Calculated properties

At the ωB97M-V//ωB97X-D3(BJ) level, the gas-phase dissociation ZnEt2(SMe2)⁺ → ZnEt(SMe2) + C2H5⁺ (remark: not checked against measurements) shows an E$_{diss}$ at 0 K of 3.66 eV.
At the ωB97M-V//ωB97X-D3(BJ) level, the reaction MoO$_{2}$ClI⁺(g) → MoOClI(g) + O⁺(g) (remark: not checked against measurements; includes a large, rough spin-orbit shift) shows an E$_{diss}$ at 0 K of 9.47 eV.
At the ωB97M-V//ωB97X-D3(BJ) level, the gas-phase dissociation BMe2(NSi2H6)⁻ → BMe(NSi2H6)⁻ (rearranged) + CH3 (remark: not checked against measurements; the ion is at best metastable) shows an E$_{diss}$ at 0 K of 1.42 eV.
According to ωB97M-V//ωB97X-D3(BJ), the gas-phase dissociation Si(vinyl)F⁺ → Si(vinyl)⁺ + F (remark: not checked against measurements) has an E$_{diss}$ at 0 K of 4.16 eV.
According to ωB97M-V//ωB97X-D3(BJ), the gas-phase dissociation CF3O⁺ (much stretched) → CF3⁺ + O (parent molecule: trifluoromethoxy radical) (remark: not checked against measurements; DFT may falsely share the charge between the ion's pieces) has an E$_{diss}$ at 0 K of 0.43 eV.
According to ωB97M-V//ωB97X-D3(BJ), the gas-phase dissociation AlMe2(OiPr)⁺ → AlMe(OiPr) + CH3⁺ (remark: not checked against measurements) has an E$_{diss}$ at 0 K of 4.41 eV.
According to ωB97M-V//ωB97X-D3(BJ), the gas-phase dissociation ZnMe(OiPr)⁺ → Zn(OiPr) + CH3⁺ (remark: not checked against measurements) has an E$_{diss}$ at 0 K of 4.18 eV.
At the ωB97M-V//ωB97X-D3(BJ) level, the gas-phase reaction SF$_{3}$Br⁻ → SF$_{3}$⁻ + Br (remark: not checked against measurements) shows an E$_{diss}$ at 0 K of 1.27 eV.
At the ωB97M-V//ωB97X-D3(BJ) level, the gas-phase dissociation GeMe3(CH2Ph)⁺ → GeMe3 + CH2Ph⁺ (remark: not checked against measurements) shows an E$_{diss}$ at 0 K of 2.40 eV.
According to ωB97M-V//ωB97X-D3(BJ), the gas-phase dissociation Ni(MeCp)⁻ → Ni + MeCp⁻ (remark: not checked against measurements; a ground state's spin is unsure) has an E$_{diss}$ at 0 K of 1.80 eV.
According to ωB97M-V//ωB97X-D3(BJ), the gas-phase dissociation BiH3⁻ → BiH2⁻ + H (remark: not checked against measurements; the ion is at best metastable) has an E$_{diss}$ at 0 K of 0.80 eV.
According to ωB97M-V//ωB97X-D3(BJ), the gas-phase dissociation AlCl2(NEtMe)⁺ → AlCl2⁺ + NEtMe (remark: not checked against measurements) has an E$_{diss}$ at 0 K of 3.48 eV.
According to ωB97M-V//ωB97X-D3(BJ), the gas-phase dissociation Al(NEt2)2⁻ → Al(NEt2) + NEt2⁻ (remark: not checked against measurements) has an E$_{diss}$ at 0 K of 2.42 eV.
According to ωB97M-V//ωB97X-D3(BJ), the gas-phase dissociation BCl2(NCO)⁺ → BCl2⁺ + NCO (remark: not checked against measurements) has an E$_{diss}$ at 0 K of 1.74 eV.
According to ωB97M-V//ωB97X-D3(BJ), the gas-phase dissociation SnCl2(PMe3)⁺ → SnCl(PMe3) + Cl⁺ (remark: not checked against measurements) has an E$_{diss}$ at 0 K of 9.09 eV.
At the ωB97M-V//ωB97X-D3(BJ) level, the fragmentation of gas-phase Co(CO)$_{2}$(NO)(N$_{2}$)⁺ to N$_{2}$⁺ and neutral Co(CO)$_{2}$(NO) (remark: not checked against measurements; spin-contaminated) shows an E$_{diss}$ at 0 K of 9.13 eV.
According to ωB97M-V//ωB97X-D3(BJ), the dissociation of gaseous GaCl(NH$_{2}$)$_{2}$⁻ into GaCl(NH$_{2}$) and NH$_{2}$⁻ (remark: not checked against measurements) has an E$_{diss}$ at 0 K of 3.49 eV.
At the ωB97M-V//ωB97X-D3(BJ) level, the dissociation of gaseous NiCl(NH$_{2}$)⁻ into NiCl and NH$_{2}$⁻ (remark: not checked against measurements; an electronic state is unsure) shows an E$_{diss}$ at 0 K of 4.39 eV.
According to ωB97M-V//ωB97X-D3(BJ), the gas-phase dissociation GaMe2(OEt)⁺ → GaMe(OEt)⁺ + CH3 (remark: not checked against measurements) has an E$_{diss}$ at 0 K of 0.95 eV.
At the ωB97M-V//ωB97X-D3(BJ) level, the dissociation of gaseous AlCl(OH)$_{2}$⁻ into AlCl(OH) and OH⁻ (remark: not checked against measurements) shows an E$_{diss}$ at 0 K of 4.13 eV.
At the ωB97M-V//ωB97X-D3(BJ) level, the gas-phase dissociation APTES⁺ → Si(OEt)3⁺ + NH2CH2CH2CH2 (parent molecule: (3-aminopropyl)triethoxysilane) (remark: not checked against measurements) shows an E$_{diss}$ at 0 K of 1.96 eV.
According to ωB97M-V//ωB97X-D3(BJ), gas-phase elimination of atomic chlorine from VOCl⁺ yielding VO⁺ (remark: not checked against measurements) has an E$_{diss}$ at 0 K of 2.82 eV.
At the ωB97M-V//ωB97X-D3(BJ) level, the gas-phase dissociation Ti(NH2)2(NMe2)2⁻ → Ti(NH2)(NMe2)2 + NH2⁻ (remark: not checked against measurements) shows an E$_{diss}$ at 0 K of 3.42 eV.
According to ωB97M-V//ωB97X-D3(BJ), the reaction GeCl$_{2}$I⁺(g) → GeClI(g) + Cl⁺(g) (remark: not checked against measurements) has an E$_{diss}$ at 0 K of 6.90 eV.